Relaxed structures from a DFT study of a Si vacancy near the interface of SiO2 on 4H-SiC(11-20)

They can include metastable forms and reference structures, such as a clean host or a free molecule. Learned potentials proposed many of the starting structures, and made any amorphous part.

A periodic cell (C80H4O57Si105), relaxed in r2SCAN:
246
Lattice="10.6618 0 0 0 10.0772 0 0.455 0.5969 26.1351" pbc="T T T"
C 8.104 2.111 0.518
Si 2.805 0.155 0.627
C 2.823 2.077 0.584
C 6.416 9.516 0.61
Si 8.117 0.208 0.712
Si 4.573 5.185 0.722
C 4.553 7.075 0.66
C 10.051 7.218 0.739
Si 6.345 7.62 0.664
Si 1.017 2.628 0.764
Si 6.329 2.72 0.766
C 0.933 4.526 0.781
C 6.338 4.591 0.814
Si 9.922 5.347 0.786
C 1.089 9.51 0.763
Si 1.178 7.664 0.889
Si 9.019 2.723 2.138
Si 5.447 0.143 2.165
Si 0.124 0.164 2.23
Si 3.696 2.663 2.189
C 3.684 4.546 2.241
C 7.268 7.102 2.224
Si 9.045 7.765 2.237
C 3.673 9.611 2.201
C 9.011 9.652 2.229
C 0.118 2.049 2.258
C 5.461 2.031 2.254
C 9.026 4.615 2.268
Si 1.91 5.155 2.293
Si 7.247 5.217 2.31
Si 3.718 7.706 2.256
C 1.981 7.025 2.374
C 2.792 2.051 3.745
C 8.132 2.079 3.72
C 6.354 9.607 3.728
Si 2.799 0.158 3.758
Si 8.125 0.186 3.763
Si 1.01 2.67 3.798
Si 6.348 2.672 3.783
C 1.014 4.552 3.822
C 6.347 4.563 3.813
Si 4.575 5.19 3.789
Si 9.907 5.203 3.81
C 4.608 7.09 3.783
C 9.912 7.106 3.788
Si 1.033 7.71 3.831
Si 6.377 7.723 3.773
C 1.025 9.6 3.77
Si 0.131 0.156 5.318
Si 5.461 0.155 5.294
C 0.126 2.047 5.33
C 5.46 2.047 5.313
Si 3.682 2.67 5.304
Si 9.014 2.681 5.296
C 3.684 4.561 5.324
C 9.015 4.568 5.332
Si 1.909 5.19 5.348
Si 7.238 5.195 5.341
C 7.248 7.093 5.319
Si 3.696 7.712 5.322
Si 9.02 7.722 5.325
C 3.685 9.601 5.305
C 9.01 9.613 5.305
C 1.917 7.087 5.357
Si 8.123 0.158 6.849
C 8.123 2.052 6.838
C 6.346 9.6 6.842
C 2.791 2.048 6.85
Si 1.014 2.671 6.875
Si 6.343 2.671 6.856
C 1.018 4.56 6.879
C 6.348 4.561 6.868
Si 4.573 5.189 6.867
Si 9.904 5.194 6.868
C 4.578 7.086 6.859
C 9.907 7.091 6.864
Si 1.023 7.713 6.883
Si 6.354 7.712 6.86
C 1.016 9.601 6.862
Si 2.795 10.231 6.856
C 5.454 2.044 8.386
C 10.785 2.049 8.418
Si 3.676 2.665 8.403
Si 9.008 2.672 8.392
C 3.682 4.556 8.404
C 9.016 4.56 8.394
Si 1.908 5.188 8.418
Si 7.238 5.186 8.406
C 1.91 7.086 8.418
C 7.242 7.083 8.402
Si 3.686 7.71 8.397
Si 9.017 7.712 8.402
C 3.677 9.598 8.402
C 9.009 9.599 8.389
Si 5.455 10.229 8.393
Si 10.786 10.233 8.406
C 2.779 2.042 9.946
C 8.115 2.043 9.923
Si 6.332 2.661 9.936
C 6.348 4.553 9.934
Si 4.577 5.178 9.944
Si 9.905 5.184 9.931
C 4.576 7.079 9.93
C 9.912 7.081 9.942
Si 6.353 7.71 9.94
C 6.338 9.591 9.936
Si 8.115 10.228 9.927
Si 1.008 2.671 9.973
C 1.022 4.56 9.956
Si 1.022 7.713 9.953
C 1.007 9.603 9.951
Si 2.784 10.229 9.952
C 5.435 2.03 11.444
C 9.011 4.553 11.443
C 10.776 2.064 11.537
Si 3.668 2.648 11.499
Si 8.99 2.661 11.474
C 3.688 4.54 11.483
Si 1.908 5.184 11.502
Si 7.23 5.165 11.488
C 1.908 7.086 11.501
C 7.268 7.073 11.491
Si 3.691 7.706 11.455
Si 9.028 7.717 11.469
C 3.662 9.592 11.51
C 9.002 9.596 11.461
Si 5.436 10.234 11.48
Si 10.774 10.249 11.491
C 4.672 7.01 12.941
C 8.057 1.989 12.972
C 6.416 4.479 13.037
Si 4.633 5.124 12.989
Si 9.855 5.187 12.986
Si 1.023 7.744 13.038
Si 6.375 7.718 12.976
C 0.984 9.618 13.038
C 6.305 9.578 13.025
Si 8.068 10.202 12.985
C 2.77 2.073 13.063
Si 6.281 2.602 13.059
Si 1.017 2.709 13.114
C 1.018 4.606 13.056
C 9.87 7.087 13.053
Si 2.762 10.259 13.063
C 7.297 5.045 14.152
Si 8.875 2.677 14.448
C 8.781 4.548 14.396
Si 3.795 7.669 14.36
C 5.417 1.998 14.519
C 3.723 9.482 14.542
C 8.969 9.543 14.489
Si 10.677 10.22 14.532
C 10.666 2.031 14.605
Si 3.747 2.665 14.616
C 3.697 4.62 14.618
Si 1.876 5.326 14.589
C 2.032 7.199 14.561
Si 8.948 7.711 14.551
Si 5.422 10.308 14.59
O 7.174 7.606 14.671
H 8.464 9.951 15.374
O 6.539 5.067 15.45
O 0.727 5.095 15.731
O 4.844 7.052 15.74
H 2.961 2.237 15.799
Si 4.975 5.198 15.825
Si 9.756 5.26 15.845
O 9.412 6.877 15.882
O 3.101 9.378 15.898
O 0.56 9.465 15.886
O 8.397 2.237 15.983
O 0.29 2.422 16.015
Si 1.762 8.391 15.993
O 6.021 9.511 15.962
Si 6.281 7.943 16.065
Si 9.614 2.765 16.938
O 9.444 4.384 17.184
O 4.646 4.903 17.365
O 6.982 7.489 17.431
O 1.625 7.568 17.368
O 9.668 2.057 18.359
Si 4.649 4.399 18.904
Si 7.215 8.141 18.938
Si 1.732 7.826 18.957
O 8.632 8.928 18.971
O 3.955 2.964 19.093
O 5.886 9.034 19.132
O 3.297 8.161 19.187
O 6.179 4.316 19.383
O 0.638 8.951 19.354
O 3.886 0.481 19.541
O 3.833 5.434 19.823
Si 4.434 9.096 19.838
Si 9.358 2.139 19.934
O 1.447 6.507 19.854
Si 9.855 9.248 20.018
Si 3.374 1.863 20.116
O 7.272 7.09 20.143
O 1.768 2.001 20.185
O 7.811 2.463 20.218
O 9.735 0.693 20.507
O 10.244 3.241 20.71
Si 6.935 3.723 20.687
Si 2.548 5.73 20.764
Si 1.073 2.988 21.268
O 1.874 4.39 21.334
O 7.813 4.9 21.333
O 9.73 8.417 21.386
O 4.591 8.706 21.398
Si 7.23 6.374 21.598
O 3.797 1.932 21.673
O 5.893 3.323 21.828
O 3.075 6.626 22.007
O 5.702 6.418 22.137
Si 4.446 7.415 22.373
Si 5.027 2.257 22.651
O 1.073 2.326 22.756
O 8.149 7.013 22.757
Si 9.007 8.376 22.826
O 5.889 0.941 22.966
O 7.986 9.588 23.121
Si 7.177 0.668 23.914
O 8.067 2.026 23.925
O 4.432 7.919 23.903
O 4.506 2.889 24.028
O 10.043 3.749 24.024
O 10.158 8.304 23.962
Si 0.871 3.135 24.147
O 2.223 4.042 24.343
O 7.598 4.56 24.431
Si 8.648 3.298 24.743
Si 3.634 3.669 25.125
Si 3.97 8.352 25.382
Si 10.31 8.982 25.414
O 6.471 10.462 25.373
O 4.325 5.092 25.53
Si 7.774 5.788 25.508
O 7.456 7.412 25.468
O 0.975 9.955 25.535
O 3.875 9.99 25.487
O 9.153 10.112 25.526
O 0.77 2.45 25.618
H 6.014 2.88 25.735
O 9.385 5.637 25.678
O 2.481 7.741 25.701
H 1.914 5.523 26.047

A periodic cell (C80H4O57Si105), relaxed in r2SCAN:
246
Lattice="10.6618 0 0 0 10.0772 0 0.455 0.5969 26.1351" pbc="T T T"
C 8.101 2.115 0.514
Si 2.802 0.158 0.624
C 2.818 2.08 0.585
C 6.413 9.521 0.606
Si 8.114 0.213 0.706
Si 4.57 5.188 0.717
C 4.547 7.077 0.66
C 10.046 7.224 0.735
Si 6.339 7.625 0.66
Si 1.014 2.633 0.76
Si 6.327 2.725 0.76
C 0.93 4.531 0.775
C 6.336 4.597 0.808
Si 9.919 5.354 0.777
C 1.085 9.516 0.761
Si 1.17 7.671 0.893
Si 9.017 2.729 2.129
Si 5.445 0.149 2.156
Si 0.121 0.172 2.224
C 5.459 2.037 2.249
Si 3.694 2.668 2.184
C 3.683 4.551 2.238
C 7.265 7.107 2.217
Si 9.041 7.771 2.228
C 3.672 9.616 2.196
C 9.009 9.658 2.222
C 0.115 2.055 2.255
C 9.024 4.62 2.259
Si 1.909 5.16 2.286
Si 7.246 5.223 2.302
Si 3.715 7.711 2.252
C 1.979 7.031 2.373
Si 2.797 0.164 3.749
C 2.791 2.057 3.741
C 8.13 2.085 3.712
C 6.353 9.613 3.718
Si 8.124 0.192 3.752
Si 1.01 2.677 3.791
Si 6.347 2.678 3.776
C 1.014 4.558 3.816
C 6.346 4.569 3.808
Si 4.575 5.196 3.783
Si 9.907 5.209 3.799
C 4.607 7.096 3.778
C 9.911 7.111 3.777
Si 1.032 7.716 3.824
Si 6.375 7.729 3.761
C 1.024 9.606 3.763
Si 0.13 0.163 5.307
Si 5.46 0.161 5.279
C 0.127 2.054 5.324
C 5.461 2.054 5.307
Si 3.682 2.677 5.297
Si 9.015 2.687 5.285
C 3.686 4.568 5.321
C 9.016 4.574 5.322
Si 1.911 5.197 5.339
Si 7.24 5.202 5.332
C 1.918 7.093 5.348
C 7.249 7.098 5.304
Si 3.695 7.719 5.314
Si 9.02 7.728 5.31
C 3.684 9.608 5.293
C 9.01 9.618 5.291
Si 2.794 0.161 6.84
Si 8.123 0.163 6.831
C 2.795 2.056 6.845
C 8.124 2.057 6.827
Si 6.346 2.676 6.847
C 9.911 7.096 6.845
Si 6.354 7.719 6.838
C 1.016 9.608 6.849
C 6.347 9.607 6.824
Si 1.017 2.678 6.866
C 1.023 4.567 6.873
C 6.352 4.566 6.865
Si 4.577 5.197 6.862
Si 9.909 5.2 6.852
C 4.58 7.093 6.852
Si 1.025 7.72 6.869
C 5.457 2.051 8.38
C 10.791 2.056 8.41
Si 3.681 2.675 8.396
Si 9.014 2.675 8.375
C 3.692 4.566 8.404
C 9.022 4.563 8.379
Si 1.918 5.197 8.409
Si 7.244 5.195 8.396
C 1.914 7.093 8.402
C 7.244 7.09 8.371
Si 3.686 7.719 8.389
Si 9.02 7.716 8.377
C 3.677 9.607 8.381
C 9.01 9.604 8.368
Si 5.454 10.236 8.37
Si 10.787 10.238 8.391
C 8.121 2.042 9.906
C 2.791 2.056 9.943
Si 6.341 2.668 9.925
C 6.355 4.556 9.94
Si 4.582 5.194 9.947
Si 9.926 5.188 9.902
C 4.575 7.091 9.929
C 9.919 7.082 9.908
Si 1.029 7.719 9.935
Si 6.351 7.712 9.9
C 1.006 9.61 9.934
C 6.334 9.6 9.908
Si 2.784 10.238 9.927
Si 8.113 10.226 9.901
Si 1.019 2.677 9.965
C 1.042 4.566 9.952
C 5.446 2.054 11.447
Si 9.008 2.651 11.446
C 9.036 4.541 11.411
C 7.253 7.064 11.415
Si 9.023 7.704 11.428
C 8.999 9.586 11.428
C 10.789 2.067 11.529
Si 3.675 2.673 11.502
C 3.721 4.564 11.506
Si 1.929 5.199 11.503
Si 7.277 5.168 11.456
C 1.916 7.096 11.48
Si 3.691 7.721 11.467
C 3.655 9.61 11.469
Si 5.427 10.237 11.452
Si 10.771 10.248 11.477
C 8.075 1.969 12.945
Si 9.896 5.184 12.929
Si 6.378 7.726 12.909
Si 8.051 10.171 12.945
C 4.654 7.044 12.997
C 9.897 7.073 12.983
Si 1.006 7.749 13.003
C 0.968 9.629 13.023
C 6.293 9.568 12.962
Si 2.756 10.287 13.013
C 2.792 2.098 13.061
Si 6.292 2.515 13.071
Si 1.044 2.709 13.111
C 6.478 4.518 13.074
C 1.043 4.605 13.064
Si 4.621 5.162 13.06
O 7.318 7.208 14.191
C 7.313 4.634 14.293
Si 8.922 2.596 14.418
C 8.819 4.521 14.357
Si 3.693 7.727 14.418
Si 8.901 7.663 14.445
C 8.912 9.503 14.441
C 5.443 1.896 14.524
C 1.936 7.232 14.526
C 3.648 9.549 14.471
Si 10.63 10.178 14.527
C 10.691 2.01 14.605
Si 3.793 2.657 14.645
Si 1.904 5.359 14.612
Si 5.43 10.16 14.582
C 3.776 4.639 14.667
H 8.394 9.855 15.341
O 6.718 4.556 15.441
O 0.72 5.092 15.725
O 6.083 9.083 15.735
O 2.834 9.662 15.698
H 2.99 2.257 15.819
O 9.342 6.843 15.815
O 8.418 2.233 15.949
Si 5.17 5.24 15.898
Si 9.761 5.261 15.857
O 0.39 9.412 15.913
O 0.298 2.404 16.013
O 4.144 7.443 16.018
Si 1.699 8.455 15.964
Si 5.812 7.526 16.265
Si 9.621 2.745 16.938
O 9.433 4.365 17.17
O 4.717 4.659 17.34
O 1.62 7.639 17.35
O 6.695 7.427 17.643
O 9.632 2.047 18.358
Si 4.673 4.306 18.91
Si 1.743 7.822 18.943
Si 7.125 8.17 19.029
O 8.601 8.861 18.975
O 4.078 2.833 19.149
O 3.332 8.071 19.2
O 5.88 9.183 19.265
O 6.19 4.358 19.433
O 0.637 8.932 19.376
O 3.677 10.462 19.613
O 3.759 5.315 19.768
O 1.429 6.486 19.808
Si 9.319 2.107 19.939
Si 4.394 9.074 19.892
Si 9.831 9.202 20.009
Si 3.345 1.826 20.16
O 1.753 2.072 20.174
O 7.779 2.453 20.232
O 7.193 7.165 20.278
O 9.695 0.654 20.487
O 10.193 3.212 20.722
Si 6.93 3.726 20.722
Si 2.514 5.701 20.728
Si 1.028 3.004 21.277
O 1.786 4.42 21.368
O 7.808 4.902 21.376
O 9.708 8.381 21.387
O 4.568 8.665 21.444
O 3.769 1.894 21.715
Si 7.204 6.364 21.676
O 5.87 3.313 21.843
O 3.067 6.583 21.97
O 5.679 6.36 22.228
Si 4.419 7.365 22.396
Si 5.015 2.239 22.665
O 1.05 2.32 22.757
O 8.142 6.996 22.827
Si 9.002 8.361 22.835
O 5.889 0.929 22.967
O 7.99 9.582 23.123
Si 7.18 0.663 23.91
O 8.067 2.025 23.922
O 4.387 7.884 23.918
O 4.508 2.873 24.047
O 10.04 3.756 24.028
O 10.167 8.309 23.959
Si 0.866 3.133 24.145
O 2.222 4.034 24.339
O 7.593 4.558 24.431
Si 8.644 3.299 24.738
Si 3.631 3.666 25.125
Si 3.955 8.349 25.389
Si 10.311 8.988 25.409
O 6.469 10.465 25.37
O 4.32 5.091 25.53
Si 7.77 5.795 25.498
O 7.449 7.419 25.469
O 0.975 9.961 25.534
O 3.868 9.988 25.485
O 9.152 10.117 25.522
O 0.765 2.452 25.619
H 6.012 2.882 25.732
O 9.382 5.648 25.67
O 2.467 7.74 25.71
H 1.913 5.526 26.041

A periodic cell (C80H4O57Si105, charge -1, net moment 1 μB), relaxed in r2SCAN:
246
Lattice="10.6618 0 0 0 10.0772 0 0.455 0.5969 26.1351" pbc="T T T"
C 8.105 2.114 0.514
Si 2.807 0.158 0.628
C 2.83 2.079 0.578
C 6.418 9.521 0.604
Si 8.121 0.211 0.708
Si 4.574 5.189 0.72
C 4.556 7.079 0.658
C 10.056 7.22 0.732
Si 6.347 7.625 0.659
Si 1.024 2.632 0.764
Si 6.331 2.724 0.765
C 0.937 4.529 0.772
C 6.34 4.596 0.808
Si 9.924 5.35 0.779
C 1.091 9.512 0.755
Si 1.182 7.667 0.884
Si 9.024 2.725 2.135
Si 5.451 0.146 2.162
Si 0.129 0.167 2.225
Si 3.701 2.665 2.188
C 3.689 4.549 2.237
C 7.274 7.105 2.214
Si 9.051 7.767 2.231
C 3.678 9.613 2.196
C 9.016 9.654 2.22
C 5.466 2.034 2.25
C 0.124 2.051 2.255
C 9.031 4.616 2.258
Si 1.916 5.157 2.288
Si 7.252 5.22 2.305
Si 3.723 7.709 2.255
C 1.987 7.028 2.366
C 2.799 2.052 3.74
C 8.138 2.08 3.711
C 6.36 9.608 3.719
Si 2.805 0.16 3.756
Si 8.131 0.187 3.757
Si 1.017 2.672 3.796
Si 6.355 2.675 3.782
C 1.023 4.554 3.812
C 6.355 4.565 3.806
Si 4.583 5.191 3.788
Si 9.915 5.204 3.801
C 4.616 7.092 3.776
C 9.919 7.107 3.775
Si 1.04 7.711 3.825
Si 6.384 7.724 3.767
C 1.031 9.601 3.761
Si 0.137 0.156 5.313
Si 5.468 0.156 5.29
C 0.135 2.047 5.322
C 5.469 2.049 5.309
Si 3.691 2.672 5.304
Si 9.021 2.681 5.292
C 3.695 4.562 5.32
C 9.025 4.568 5.316
Si 1.92 5.19 5.342
Si 7.248 5.195 5.34
C 1.927 7.087 5.345
C 7.257 7.093 5.307
Si 3.704 7.712 5.32
Si 9.028 7.722 5.316
C 3.692 9.602 5.295
C 9.017 9.613 5.291
Si 8.13 0.157 6.839
C 2.802 2.048 6.845
C 8.131 2.049 6.826
C 9.918 7.089 6.844
C 1.024 9.6 6.849
C 6.353 9.6 6.829
Si 1.025 2.671 6.872
Si 6.353 2.674 6.86
C 1.033 4.56 6.867
C 6.364 4.562 6.862
Si 4.591 5.186 6.87
Si 9.917 5.191 6.854
C 4.588 7.085 6.85
Si 1.032 7.711 6.874
Si 6.364 7.711 6.853
Si 2.802 10.231 6.851
C 5.467 2.048 8.388
C 10.796 2.046 8.406
Si 3.692 2.668 8.406
Si 9.017 2.669 8.384
C 3.707 4.557 8.405
C 9.031 4.555 8.364
Si 1.935 5.184 8.41
Si 7.25 5.181 8.421
C 1.922 7.083 8.4
C 7.252 7.082 8.385
Si 3.696 7.707 8.394
Si 9.025 7.706 8.387
C 3.684 9.597 8.388
C 9.015 9.594 8.369
Si 5.462 10.234 8.385
Si 10.791 10.23 8.397
C 2.793 2.04 9.942
C 8.123 2.03 9.904
C 1.056 4.555 9.934
Si 9.934 5.165 9.895
C 4.582 7.076 9.922
C 9.922 7.068 9.911
Si 1.029 7.704 9.937
Si 6.357 7.705 9.923
C 1.012 9.595 9.933
C 6.337 9.59 9.914
Si 2.788 10.226 9.942
Si 8.113 10.222 9.908
Si 1.023 2.667 9.967
Si 6.35 2.685 9.952
C 6.39 4.567 9.956
Si 4.621 5.172 9.96
Si 9.008 2.645 11.447
C 9.072 4.507 11.37
Si 9.023 7.7 11.437
C 9.003 9.581 11.431
C 5.442 2.028 11.453
C 10.794 2.046 11.523
Si 3.685 2.654 11.507
C 3.722 4.542 11.5
Si 1.943 5.177 11.488
C 1.916 7.079 11.479
C 7.256 7.083 11.46
Si 3.695 7.698 11.451
C 3.658 9.586 11.488
Si 5.428 10.236 11.46
Si 10.774 10.237 11.476
Si 7.328 5.188 11.623
C 8.062 1.964 12.946
Si 9.886 5.156 12.912
Si 6.354 7.742 12.929
Si 8.051 10.18 12.949
C 1.052 4.592 13.02
C 4.659 7.008 12.959
C 9.883 7.058 12.992
Si 1.004 7.73 13.005
C 0.972 9.607 13.019
C 6.287 9.573 12.98
Si 2.754 10.26 13.041
C 2.788 2.069 13.064
Si 6.273 2.545 13.104
Si 1.036 2.698 13.102
C 6.384 4.41 13.065
Si 4.646 5.114 13.053
C 7.646 5.064 13.59
C 8.858 4.481 14.313
Si 3.712 7.678 14.349
Si 8.898 2.628 14.415
C 8.935 9.502 14.441
C 1.958 7.19 14.53
O 7.191 7.439 14.457
Si 8.922 7.669 14.458
C 3.666 9.485 14.508
Si 10.644 10.186 14.512
C 5.432 1.889 14.566
C 10.679 2 14.59
Si 1.853 5.309 14.566
Si 5.427 10.164 14.614
Si 3.773 2.625 14.651
C 3.674 4.599 14.66
H 8.415 9.867 15.336
O 0.699 5.079 15.705
H 2.957 2.198 15.812
Si 9.728 5.237 15.788
O 9.353 6.842 15.81
O 4.444 7.122 15.814
O 6.024 9.134 15.805
O 2.976 9.455 15.828
O 0.461 9.422 15.886
O 8.412 2.204 15.956
O 0.299 2.394 16.002
Si 4.671 5.378 16.011
O 6.248 5.743 16.009
Si 6.263 7.487 16.029
Si 1.702 8.391 15.967
Si 9.62 2.749 16.91
O 9.415 4.365 17.134
O 1.592 7.588 17.366
O 4.191 4.893 17.472
O 7.013 7.556 17.483
O 9.69 2.072 18.35
Si 7.177 8.234 18.932
Si 4.494 4.372 18.964
Si 1.716 7.83 18.953
O 8.612 8.997 19.005
O 5.844 9.142 19.148
O 3.971 2.869 19.159
O 3.307 8.074 19.18
O 6.069 4.379 19.309
O 0.642 8.979 19.373
O 3.662 10.483 19.6
Si 4.384 9.083 19.834
Si 9.309 2.164 19.908
O 1.397 6.53 19.876
O 3.725 5.311 20.012
Si 9.848 9.287 20.027
O 7.751 2.514 20.103
Si 3.292 1.831 20.175
O 1.707 2.11 20.218
O 7.2 7.213 20.182
O 9.704 0.735 20.52
Si 6.858 3.761 20.587
O 10.144 3.268 20.739
Si 2.433 5.755 20.86
Si 0.967 3.039 21.315
O 7.728 4.936 21.253
O 9.734 8.447 21.395
O 4.56 8.699 21.397
O 1.679 4.478 21.479
Si 7.173 6.411 21.577
O 3.741 1.885 21.727
O 5.837 3.306 21.734
O 2.999 6.676 22.07
O 5.653 6.413 22.151
Si 4.407 7.424 22.383
Si 5.014 2.263 22.629
O 8.126 7.01 22.738
O 1.012 2.31 22.773
Si 8.99 8.372 22.82
O 5.898 0.965 22.957
O 7.974 9.585 23.128
Si 7.178 0.679 23.908
O 8.081 2.031 23.92
O 4.441 7.939 23.909
O 4.54 2.928 24.012
O 10.046 3.773 24.047
O 10.137 8.29 23.964
Si 0.863 3.131 24.16
O 2.228 4.019 24.339
O 7.597 4.564 24.425
Si 8.647 3.304 24.745
Si 3.646 3.668 25.119
Si 3.974 8.36 25.386
Si 10.31 8.98 25.408
O 6.474 10.478 25.368
O 4.32 5.099 25.529
Si 7.771 5.794 25.501
O 7.451 7.417 25.459
O 0.978 9.953 25.525
O 3.879 9.998 25.486
O 9.157 10.116 25.521
O 0.766 2.446 25.629
H 6.018 2.887 25.732
O 9.381 5.652 25.674
O 2.485 7.746 25.697
H 1.92 5.524 26.039

A periodic cell (C80H4O57Si105, charge -1, net moment 1 μB), relaxed in r2SCAN:
246
Lattice="10.6618 0 0 0 10.0772 0 0.455 0.5969 26.1351" pbc="T T T"
C 8.102 2.11 0.508
Si 2.804 0.155 0.632
C 2.822 2.076 0.581
C 6.413 9.518 0.596
Si 8.116 0.208 0.702
Si 4.573 5.184 0.72
C 4.551 7.073 0.671
C 10.048 7.22 0.727
Si 6.341 7.622 0.658
Si 1.016 2.627 0.758
Si 6.328 2.721 0.757
C 0.932 4.525 0.768
C 6.338 4.592 0.801
Si 9.921 5.349 0.772
C 1.089 9.512 0.764
Si 1.17 7.666 0.898
Si 9.02 2.722 2.128
Si 5.448 0.142 2.156
Si 0.124 0.164 2.226
C 0.118 2.047 2.25
C 5.462 2.03 2.242
Si 3.697 2.66 2.184
C 3.685 4.543 2.233
C 7.27 7.101 2.208
Si 9.045 7.764 2.224
C 3.676 9.608 2.197
C 9.011 9.651 2.215
C 9.028 4.613 2.251
Si 1.912 5.152 2.284
Si 7.249 5.216 2.297
Si 3.719 7.704 2.259
C 1.983 7.022 2.37
C 2.795 2.046 3.734
C 8.135 2.075 3.704
C 6.359 9.602 3.711
Si 2.802 0.154 3.753
Si 8.129 0.181 3.752
Si 1.013 2.666 3.79
Si 6.352 2.668 3.772
C 1.018 4.547 3.807
C 6.351 4.558 3.797
Si 4.58 5.185 3.781
Si 9.912 5.199 3.795
C 4.614 7.085 3.772
C 9.918 7.101 3.766
Si 1.037 7.705 3.824
Si 6.382 7.718 3.757
C 1.028 9.595 3.758
Si 0.137 0.149 5.309
Si 5.467 0.148 5.281
C 0.132 2.039 5.316
C 5.466 2.041 5.296
Si 3.688 2.663 5.295
Si 9.02 2.674 5.284
C 3.691 4.553 5.309
C 9.023 4.561 5.312
Si 1.917 5.183 5.336
Si 7.246 5.189 5.326
C 1.927 7.079 5.34
C 7.258 7.085 5.288
Si 3.703 7.704 5.312
Si 9.028 7.714 5.305
C 3.691 9.594 5.289
C 9.017 9.605 5.285
C 2.8 2.037 6.834
C 8.132 2.041 6.818
Si 6.353 2.66 6.842
C 6.359 4.55 6.848
Si 9.916 5.185 6.85
C 4.591 7.076 6.835
C 9.922 7.08 6.829
Si 6.367 7.703 6.829
C 1.026 9.591 6.843
C 6.356 9.591 6.817
Si 2.804 10.22 6.846
Si 8.133 10.224 6.834
Si 1.023 2.661 6.865
C 1.029 4.549 6.86
Si 4.586 5.18 6.854
Si 1.035 7.702 6.868
C 7.258 7.073 8.344
C 5.465 2.031 8.364
C 10.798 2.035 8.4
Si 3.69 2.652 8.391
Si 9.021 2.658 8.377
C 3.698 4.542 8.383
C 9.03 4.546 8.368
Si 1.926 5.176 8.401
Si 7.253 5.179 8.387
C 1.931 7.072 8.389
Si 3.702 7.697 8.379
Si 9.034 7.697 8.372
C 3.69 9.585 8.38
C 9.022 9.586 8.362
Si 5.468 10.216 8.378
Si 10.798 10.217 8.394
C 2.797 2.026 9.928
C 8.129 2.025 9.898
Si 6.348 2.646 9.917
C 1.047 4.541 9.932
C 6.363 4.534 9.915
Si 4.594 5.168 9.926
Si 9.932 5.173 9.903
C 4.595 7.064 9.894
C 9.946 7.066 9.884
Si 1.049 7.693 9.935
Si 6.374 7.69 9.892
C 1.024 9.584 9.928
C 6.35 9.578 9.908
Si 2.8 10.21 9.94
Si 8.127 10.208 9.91
Si 1.026 2.653 9.962
C 7.303 7.045 11.347
C 5.454 2.025 11.422
Si 9.015 2.639 11.449
C 9.042 4.522 11.403
Si 7.281 5.161 11.441
Si 3.737 7.686 11.446
Si 9.056 7.683 11.424
C 9.015 9.574 11.429
C 10.797 2.037 11.516
Si 3.687 2.632 11.487
C 3.717 4.525 11.469
Si 1.931 5.172 11.484
C 1.942 7.067 11.475
C 3.679 9.576 11.485
Si 5.455 10.211 11.475
Si 10.786 10.217 11.476
C 8.085 1.98 12.941
Si 9.879 5.192 12.938
C 4.75 7.002 12.899
C 2.788 2.043 13.044
Si 6.314 2.577 13.032
C 6.47 4.498 13.034
C 1.038 4.575 13.03
Si 4.667 5.137 12.975
C 9.887 7.062 12.974
Si 1.012 7.699 13.018
Si 6.583 7.683 12.957
C 0.992 9.582 13.015
C 6.324 9.574 12.99
Si 2.771 10.221 13.048
Si 8.079 10.178 12.966
Si 1.034 2.676 13.103
C 7.293 4.848 14.27
Si 3.859 7.633 14.321
Si 8.905 2.649 14.422
C 8.82 4.54 14.389
C 5.446 1.963 14.483
C 2.076 7.156 14.529
Si 8.704 7.622 14.517
C 3.744 9.445 14.515
C 8.932 9.493 14.453
Si 10.643 10.143 14.505
C 10.671 1.978 14.589
Si 3.782 2.635 14.587
C 3.742 4.591 14.579
Si 1.933 5.286 14.553
Si 5.451 10.258 14.564
H 8.439 9.92 15.336
O 6.551 4.885 15.469
O 9.817 6.854 15.635
O 0.865 4.916 15.725
O 4.887 6.987 15.726
H 2.998 2.227 15.778
Si 4.975 5.19 15.808
Si 9.909 5.261 15.806
O 7.57 7.417 15.757
Si 1.77 8.349 15.949
O 3.121 9.332 15.868
O 0.588 9.444 15.855
O 0.299 2.328 16.011
O 8.407 2.271 15.965
O 5.979 9.487 15.97
Si 6.233 7.953 16.349
Si 9.644 2.766 16.914
O 9.535 4.39 17.148
O 4.623 4.856 17.343
O 1.671 7.583 17.369
O 6.344 7.596 17.917
O 9.655 2.077 18.352
Si 4.605 4.37 18.882
Si 1.728 7.862 18.95
O 8.513 8.949 19.008
O 4.088 2.849 19.052
O 3.319 8.125 19.242
Si 7.01 8.344 19.192
O 0.578 8.962 19.319
O 6.114 4.445 19.426
O 5.846 9.434 19.503
O 3.508 10.505 19.688
O 3.646 5.269 19.811
Si 9.292 2.15 19.911
O 1.393 6.571 19.874
Si 4.316 9.169 19.98
Si 9.793 9.251 19.997
Si 3.315 1.931 20.126
O 1.741 2.257 20.144
O 7.745 2.527 20.146
O 7.133 7.325 20.413
O 9.667 0.702 20.49
Si 6.911 3.796 20.672
O 10.127 3.244 20.753
Si 2.443 5.74 20.784
Si 0.967 3.078 21.295
O 7.797 4.979 21.308
O 9.69 8.419 21.377
O 1.646 4.524 21.463
O 4.47 8.7 21.519
O 3.785 2.035 21.669
Si 7.186 6.407 21.724
O 5.926 3.364 21.855
O 3.053 6.579 22.026
O 5.663 6.374 22.276
Si 4.396 7.375 22.437
Si 5.033 2.298 22.642
O 1.04 2.327 22.745
Si 9.001 8.379 22.832
O 5.877 0.964 22.946
O 8.165 6.996 22.863
O 7.965 9.583 23.12
Si 7.16 0.675 23.898
O 8.064 2.025 23.915
O 10.179 8.338 23.943
O 4.522 2.899 24.037
O 10.04 3.753 24.029
O 4.402 7.878 23.959
Si 0.867 3.13 24.144
O 2.225 4.026 24.337
O 7.596 4.558 24.422
Si 8.643 3.295 24.737
Si 3.634 3.667 25.126
Si 3.957 8.349 25.415
Si 10.319 8.992 25.406
O 6.464 10.468 25.36
O 4.316 5.095 25.53
Si 7.771 5.794 25.493
O 7.445 7.416 25.464
O 0.983 9.963 25.534
O 3.871 9.987 25.493
O 9.157 10.116 25.517
O 0.767 2.446 25.614
H 6.016 2.882 25.725
O 9.382 5.649 25.663
O 2.467 7.739 25.714
H 1.916 5.52 26.036
